Calculated properties

Ni4TbAs12 (Im-3) was studied in GGA-PBE, where its E_form equals -0.27 eV/atom.
RuIr3O8 (R-3) (+3% biaxial strain in the (11-20) plane) was studied in MACE-MPA-0 (machine-learned potential), where its average volume per atom equals 10.5 Å³ per atom.
Within PW91, AuCu2Ag (P3m1) (+2.4% biaxial strain in the (10-10) plane, other dimensions held) is found to have a N(E) within ~0.2 eV of EF of 0.296 states/eV per atom and a ⟨vF⟩ of 11.16 10⁵ m/s.
Within PET-OMat-S (machine-learned potential), Hf2TaC3 (Immm) is found to have a lowest q = 0 optical phonon frequency ν_opt (minus sign if imaginary) of 131.6 cm-1.
Within r²SCAN+D3(BJ), Mg4NSbCl2 (I-4m2) (remark: doubtful) is found to have a hole effective mass mh* harmonically averaged over directions of 0.568 m_0.
Within GGA-PBEsol, a 2D slab of platinum(IV) selenide (PtSe2) (+1.5% biaxial strain in its plane) (remark: without LO-TO splitting) is found to have a highest phonon wavenumber at q = 0 (without LO–TO splitting) of 228 cm-1.
Within r²SCAN+D3(BJ), K6NBr3 (Fm-3m) (remark: doubtful: it includes the strain energy of another functional's geometry) is found to have an E_form of -1.04 eV/atom.
Within LDA, defect chalcopyrite Al2CdTe4 (I-4) (+3% biaxial strain in the (001) plane) is found to have a hole effective mass mh* harmonically averaged over directions of 0.281 m_0, a strain energy per atom of 6.026 meV per atom and a direction-averaged in-plane stress σip (positive for tension) of 1.030 GPa.
Within GGA-PBE, ordered KSnAs0.5Sb0.5 (P3m1) (-2% uniaxial strain along [1-100]) is found to have a calculated band gap of 0.24 eV.
Within GGA-PBEsol, PbIn (C2/m) is found to have an average In-site bond length (11 nearest neighbors) of 3.371 Å.
FeNbSe4 (P-6m2) (-1.2% biaxial strain in the (0001) plane) was studied in rev-vdW-DF2, where its a equals 3.351 Å, its length of lattice vector c equals 12.30 Å, its D_calc equals 6.450 g/cm^3, its mean NN distance equals 2.502 Å, its smallest first-neighbour distance of iron equals 2.416 Å and its maximum first-shell bond length around iron equals 2.416 Å.
Within GGA-PBEsol, rock-salt ZnTe (Fm-3m) is found to have a bulk modulus K of 64 GPa. As measured, ZnTe (F-43m) has a bulk modulus of 50.9 GPa.
t-hafnium dioxide (-3.6% biaxial strain in the (001) plane, other dimensions held) was studied in mBJ, where its calculated band gap equals 6.45 eV. In experiments on unstrained HfO2 (monoclinic, P21/c), the band gap is 5.8 eV.
lanthanum yttriate (LaYO3) (P-3m1) (+2.4% biaxial strain in the (0001) plane) was studied in LDA, where its strain perpendicular to the (0001) plane equals -3.451 %.
AuSiAs (F-43m) (on the lattice of NiSiAs) was studied in LDA (remark: without LO-TO splitting), where its highest phonon wavenumber at q = 0 (without LO–TO splitting) equals 326 cm-1.
Within PET-MAD-S 1.6 (machine-learned potential), InAlB2P4 (R3m) is found to have a bulk modulus K of 98 GPa.
Within GGA-PBEsol, Pb3S2Se (I4/mmm) (+2.4% biaxial strain in the (001) plane, other dimensions held) is found to have an electron band mass of 0.15 m_0.
Within PBE+U, Mg3EuCs4F12 (R-3m) is found to have an a of 6.427 Å and a length of lattice vector c of 30.99 Å.
Within GGA-PBEsol, wurtzite aluminium nitride (P6_3mc) (on the lattice of WN) is found to have a calculated band gap of 0.98 eV. Experimentally, unstrained AlN (2H, P63mc) has a band gap of 6.2 eV (direct).
Within rev-vdW-DF2, MnTiO2Br2 (Pmm2) (-1% biaxial strain in the (001) plane) is found to have a maximum local spin moment of 4.301 μ_B, a strain energy per atom of 2.108 meV per atom and a direction-averaged in-plane stress σip (positive for tension) of -1.741 GPa.
Within GLLB-SC, Ga3P2As (P3m1) (+1.5% shear strain between [11-20] and [0001]) is found to have a calculated band gap of 2.02 eV.
Within r²SCAN, ordered In0.25Ga0.5Al0.25As (Cm) is found to have a calculated band gap of 0.84 eV.
Within GGA-PBE, AgO (P42/mmc) is found to have a lowest q = 0 optical phonon frequency ν_opt (minus sign if imaginary) of 112.0 cm-1.
Ga2SnLi2As (P3m1) was studied in GGA-PBEsol, where its average volume per atom equals 19.0 Å³ per atom.